First-principles data

Formula  Case  Theory  Remark  Result
isolated slab with 8 metal-atom layers built from bulk ferroelectric Pca21 HfO$_{2}$ in the (011) orientation  polarization along c, H$_{2}$O adsorbed on both sides, 5 per side per 37 Å² surface cell  LDA on r²SCAN+rVV10 geometries  not checked against measurements  parent bulk phase energy with the monoclinic (P21/c) bulk set to zero 48.6 meV per cation
a regular Si-O bond near the interface of amorphous SiO2 on amorphous InGaZnO4  0.1 Å into the amorphous InGaZnO4 from interface 2, total charge 0, reaction: Si-O + H2 → Si-H + H-O  HISS  one path at one site in one model; an end point may not be fully relaxed; the path dips below its start; not checked against measurements  initial-state energy on the reaction path, measured from the bare neutral site and isolated H$_{2}$ 0.26 eV
Cu (111), bare  reaction HfCp(NMe2)3 → Hf(C5H5)(NMe2)2* + NMe2* (HfCp(NMe2)3 = (cyclopentadienyl)tris(dimethylamido)hafnium) at a full inhibitor layer of 3-hexyne (bound by hexyne → C6H9* + ½ H2; 2.7 per nm²), less one molecule per cell,, 1.48 nm² slab cell, gas phase at 10 Pa  transition-state theory on optB88-vdW//r²SCAN+rVV10  not checked against measurements; an unconfirmed saddle; the inhibitors move aside, over an unknown barrier; with estimated vibrations  log10 of the rate constant from the adsorbed state in s⁻¹ at 250 °C -10.7
a-HfO$_{2}$ between two TiN(001) contacts (5.2 extra O/nm²)  O atom (bonded to 1 Si at 1.66 Å and 2 Hf at 2.23 to 2.27 Å; bonded to the added Si; 2.0 Å into the amorphous HfO2 from the electrode's outer plane) at Si on Ti's site (0.9 Å outside the electrode's outer plane) in a stack  r²SCAN  one small model of the interface; the stack has a lower, rebuilt form; includes a wider rearrangement of the stack; atoms move off their sites  ground-state atoms-in-molecules (AIM) charge on O -1.54 e; number of screening electrons drawn onto the core-hole atom in states within roughly 1 eV of the Fermi energy 0.00